Calculated properties

scission of surface-bound Hf(NH2)I4 into surface-bound HfI4 and NH2 on the Hf/N termination of HfN(100) | harmonic transition-state theory on r2SCAN+rVV10//rev-vdW-DF2 (remark: the same calculation in rev-vdW-DF2 missed its lab check on barriers) | log10(k_1/s⁻¹), forward step, T = 200 °C 1.1 | log10(k_1/s⁻¹), forward step, T = 300 °C 3.2 | log10(k_1/s⁻¹), forward step, T = 400 °C 4.6 | log10 of the site-normalized backward rate constant in s⁻¹ at unit coverages, 300 °C 2.4
zinc-blende BN, potassium interstitial (K_{i}) | r²SCAN | distance between K and its nearest neighbor B in the +1 charge state 1.59 Å
hydroxylated hexagonal (wurtzite) ZnO(10-10) with terminal OH at 3.0, bridging OH at 3.0 and H2O at 3.0 per nm², Ga atom (in C2H6Ga; bonded to 2 C, and to 2 O of the surface) of the adsorbed product of the step O-H* + GaMe3 → O-GaMe2* + CH4, adsorption density 0.75 nm⁻² | r2SCAN on r2SCAN+rVV10 geometries (remark: the product may have lower forms) | Ga Bader charge (ground state) 1.49 e | Q_Bader of Ga (final state, incl. core-hole charge) 1.82 e | adsorbate's uptake of Bader electrons in response to core ionisation (overstates the charge transfer) 0.24
Al2SiO5 glass, one Kr atom, at one cell's bottleneck, in a ring of 4 Al, 2 Si and 6 O atoms, centred 1.93 Å from the nearest atom of the undisturbed glass, closest contact Kr to O 2.62 Å, at the transition state | r2SCAN+rVV10 (remark: a learned potential made the glass; bonds of the glass change; one of the path's saddles is unconfirmed, so the barrier may be too low) | net charge on the Kr atom by Bader partitioning -0.02 e | max. glass-atom displacement 1.09 Å | ΔE_strain of the amorphous host 1.43 eV | residual strain energy after gas removal 0.21 eV
zircon-type HfSiO4, phosphorus-boron pair (PSi–BSi), charge +1, spin 1/2, about Cs symmetry, nucleus: Hf with 8 O at 2.07 to 2.34 Å, 3.91 Å from the atom with the most spin | r2SCAN on HSE06 geometries | Voronoi atomic spin population ρ -0.001 electrons
amorphous In-Ga-Zn-O (In:Ga:Zn = 3:2:1), O atom (bonded to 3 In at 2.09 to 2.14 Å), defect-free, melt-quenched sample 4 | r2SCAN with semicore states (remark: such values missed their lab check; a learned potential made the glass) | ¹⁷O QCC (C_Q) 4.77 MHz
zinc and hafnium co-doped AlN, hexagonal BN-like polymorph with planarity enforced, 16.7% and 16.7% of cation sites respectively, ε_xx = ε_yy = -3% referred to the wurtzite phase's (0001) plane, one SQS realization, Al32Zn8Hf8N48 | r2SCAN+rVV10 | Q_Bader(Al), mean 2.50 e | Q_Bader(Zn), mean 1.05 e | Q_Bader(Hf), mean 2.33 e | Q_Bader(N), mean -2.23 e
GaN, lithium-manganese pair (Li_{i}–Mn_{Ga}), charge +1, spin 2, about C1 symmetry, nucleus: Li with 3 N at 1.93 to 1.97 Å, 5 Ga at 2.33 to 2.44 Å and 1 Mn at 2.35 Å, part of the defect, 2.35 Å from the atom with the most spin | r2SCAN on HSE06 geometries | isotropic HFCC of ⁷Li 1.21 MHz | ⁷Li dipolar hyperfine coupling T (A∥ = a_iso + 2T) 2.32 MHz | C_Q(⁷Li) -0.17 MHz | Voronoi atomic spin population ρ 0.025 electrons
amorphous ternary oxide containing indium and zinc in a mole ratio of 5 to 1, O atom (bonded to 3 In; 3.37 Å from the defect) at an O vacancy (charge 0; the missing O was bonded to 2 In and 2 Zn; nearest metals In at 1.6 Å, Zn at 1.9 Å, In at 2.2 Å, Zn at 2.7 Å and In at 3.8 Å) | r²SCAN (remark: not checked against measurements; a learned potential made the glass; it may ionize in a larger cell; with the core hole its sign may differ) | initial-state O 1s core-level binding energy shift relative to the O average in the defect-free film -0.39 eV | O 1s binding energy shift without final-state effects, relative to the same atom in the absence of the defect 0.03 eV
orthorhombic IrSi in Pnma, solute Au atoms, chemical potentials bounded by the elemental phases or spontaneous vacancy formation, competing compounds not considered | PBEsol on r2SCAN geometries (remark: the same calculation in r2SCAN missed its lab check) | equilibrium activation energy for diffusion by the Si vacancy mechanism, relative to its most stable site (Ir-rich limit) 3.64 eV | Si-rich equilibrium activation enthalpy of diffusion via V_Si, with its most stable site as the zero of energy 8.01 eV
thermal ALD of TiSi2 on Si-terminated C49-TiSi2(021) (axes a < c < b) from TiCpCl3, then SiH4, doses: 10 Pa for 2 s then 100 Pa for 10 s, with 5 s purges | a mean-field microkinetic model on r2SCAN+rVV10//rev-vdW-DF2 (worse than guessing on published processes) (remark: this model missed its lab check; the model has no sink for the precursor's carbon, so any that stays limits growth; no growth of TiSi2, with solid SiC favoured; that may be false, as this functional puts deposition too far uphill) | net areal density of Si atoms added per cycle at 100 °C 0.00 atoms/nm² | net areal density of Ti atoms added per cycle at 100 °C 0.00 atoms/nm² | net areal density of Si atoms added per cycle at 200 °C 0.00 atoms/nm² | net areal density of Ti atoms added per cycle at 200 °C 0.00 atoms/nm² | net areal density of Si atoms added per cycle at 300 °C 0.00 atoms/nm² | net areal density of Ti atoms added per cycle at 300 °C 0.00 atoms/nm²
the reaction CH3OH* → CH2OH* + H* on Ru(0001) precovered with 1.3 (Cp) per nm², 1.59 nm² cell | harmonic transition-state theory on optB88-vdW//rev-vdW-DF2 (remark: the same calculation in rev-vdW-DF2 missed its lab check on clean surfaces' barriers; any barrier to entering the layer is left out) | log10 of the reactive sticking coefficient at 300 °C, neglecting site blocking by the layer -4.1
initially bare Al(110), then modified (added Cl: 2.2 per nm²), recoil ejection of Cl from the surface, kick along the outward normal to the Cl atom, which has 1 Cl-Al bond to the surface and is outermost, 0.90 nm² cell at 0 K | r2SCAN molecular dynamics (remark: not checked against measurements) | residual outward E_k of escaped Cl (est., E_recoil = 5.266 eV) 0.47 eV | residual outward E_k of escaped Cl (est., E_recoil = 5.61 eV) 0.97 eV
amorphous In-Ga-Zn-O (In:Ga:Zn = 10:1:1), In atom (bonded to 5 O; 3.75 Å from the defect) at an O vacancy (charge 0; the missing O was bonded to 3 In; nearest metals In at 2.1 Å, In at 2.2 Å, In at 2.8 Å, In at 3.6 Å and In at 3.6 Å) | LAK on r2SCAN geometries (remark: such values missed their lab check, which had only other elements; a learned potential made the glass; it may ionize in a larger cell; includes a lasting rearrangement of the glass) | ¹¹⁵In NQCC (C_Q) -164 MHz
6-atom niobium nucleus on the clean MgO(100) surface, lowest-energy 3D or upright configuration | r2SCAN+rVV10 | shortest intracluster Nb–Nb distance 2.21 Å | shortest bond length to surface O 2.16 Å | net Bader charge of the cluster -0.05 e | Hirshfeld-partitioned net spin moment on the supported cluster 1.6 μ_B | adhesion energy relative to the free cluster frozen in its supported geometry (positive = bound) 4.75 eV
unpassivated clean InN(11-20) surface, reaction Mg(C5H5)2(g) → MgC5H5* + C5H5* (dissociative adsorption; MgC5H5 goes to the N atom and C5H5 to the In atom) at two top atoms that face each other across a trough (bare In and bare N), in-plane supercell area 1.40 nm² | rev-vdW-DF2//r2SCAN+rVV10 (remark: r2SCAN+rVV10 missed its lab check on barriers; a higher saddle may lie on the way; a lower path may exist; the saddle may be that of another motion) | barrier height referenced to the adsorbed state 1.23 eV | transition-state energy relative to the separated reactants -0.50 eV | reverse barrier from an intermediate 0.60 eV
TiN(001)/m-HfO2(010)/TiN(001) stack with 7.5 extra O atoms per nm², Hf atom (bonded to 6 O at 2.02 to 2.19 Å; 2.0 Å from the defect's centre; 3.4 Å into the monoclinic HfO2(010) from the electrode's outer plane) at an O vacancy (4.1 Å into the monoclinic HfO2(010) from the electrode's outer plane) in a stack | LAK ΔSCF on r2SCAN geometries (remark: atoms' shifts narrowly missed their lab check; one small model of the interface; includes a wider rearrangement of the stack; atoms move off their sites; the defect has rebonded away from its first site; a lower structure may be missing; the shift's zero is unsure by a few tenths of an eV; the frozen core made Hf's shifts 21% too large in test molecules) | Hf 4f CLS vs. the average BE 3–5.5 Å from the metal in defect-free m-HfO2(010) 0.17 eV
F-43m phase of GaSb with Si-for-Sb substitution at 6.25% of the Sb positions (doping level 1.1×10²¹ cm⁻³), regular array of uncharged dopant atoms, r2SCAN+rVV10-optimized cell of the undoped host, spin-orbit effects omitted | LAK on r2SCAN geometries (remark: not checked against measurements) | v_doped/v_undoped (band velocity at the Fermi surface, supercell folding corrected) 0.99 | unfolded spectral weight at the Fermi wave vector k_F 99 % | site-projected band weight on Si (Fermi surface) 2.7 % | pre-doping band weight on the replaced atom at E_F 4.7 %
amorphous ternary oxide containing indium and zinc in a mole ratio of 1 to 3, Zn atom (with a share of the trapped electrons; neighbours O at 1.98, 2.01 and 2.08 Å; nearest metal In at 2.68 Å; 1.86 Å from the defect) at an O vacancy holding one H (charge -1; as H on metal; the missing O was bonded to 1 In and 3 Zn; nearest metals Zn at 1.9 Å, Zn at 2.0 Å, Zn at 2.1 Å, In at 2.2 Å and Zn at 3.1 Å) | r²SCAN (remark: a learned potential made the glass; it may ionize in a larger cell; metals trap two of the electrons, and in HSE06 such forms are almost never as stable as charge +1) | n_s(defect) − n_s(no defect) within the same atom's sphere 0.08
amorphous In-Ga-Zn-O (In:Ga:Zn = 3:1:1), metal atom (of those within 4 Å) whose 1s level changes most at an O vacancy (charge +2) | HSE06 on r2SCAN geometries (remark: such values missed their lab check; a learned potential made the glass; some sites include a lasting rearrangement of the glass) | zinc-67 quadrupolar coupling magnitude C_Q averaged across 8 sites where the atom is zinc 42.2 MHz | ⁶⁷Zn C_Q magnitude (min of 8 Zn sites) 23.0 MHz | maximum magnitude of the ⁶⁷Zn quadrupolar coupling constant C_Q over 8 sites where that atom is Zn 51.5 MHz | SD (1σ) of abs(C_Q) for ⁶⁷Zn over 8 Zn sites 10.3 MHz | site-averaged ⁶⁷Zn quadrupolar coupling magnitude abs(C_Q) over 3 sites bonded to 3 O 48.3 MHz | site-averaged ⁶⁷Zn quadrupolar coupling magnitude abs(C_Q) over 5 sites bonded to 4 O 38.6 MHz
Aurivillius-phase SrBi2Ta2O9 in Cmc21, substitutional cerium impurity at the strontium site (CeSr) | r²SCAN | Bader charge of the Ce atom in charge state +2 2.41 e | Bader charge of the Ce atom in charge state +1 2.17 e
amorphous In-Ga-Zn-O (In:Ga:Zn = 1:3:6), O atom (bonded to 4 Zn at 1.97 to 2.07 Å), defect-free, melt-quenched sample 7 | LAK on r2SCAN geometries (remark: such values missed their lab check; a learned potential made the glass) | ¹⁷O QCC (C_Q) 1.88 MHz
two-layer SnSSe-on-GaSe stack in AbbA CbA order, S-Sn-Se from the bottom within SnSSe, site order bottom to top, uppercase = anion, coherently strained layers | LDA (remark: not checked against measurements) | energy with respect to the AbbA BaC stacking configuration -10.17 meV per unit cell | interlayer spacing d (between the facing atomic planes) 2.825 Å | electrostatic potential difference (vacuum above minus vacuum below) 115.3 mV | interlayer C-mode frequency (rigid-layer approximation) 19.7 cm⁻¹ | interlayer breathing mode of rigid layers 27.6 cm⁻¹
H-covered Si(001)-2×1, reaction GeH3SiH3(g) + H* → SiH3* + GeH4(g) (exchange with a surface group; the molecule's Si atom gives one of its own H atoms to the leaving group, and takes the surface's) at a surface Ge atom next to Si, 2.36 nm² cell | r2SCAN+rVV10 (remark: not checked against measurements) | E_act (adsorbed reactants → TS) 1.99 eV | transition-state energy relative to the separated reactants 1.63 eV | reverse energy barrier from the product state before desorption 2.05 eV | overall E_a (max. rise from any state to a later state, incl. desorption) 1.99 eV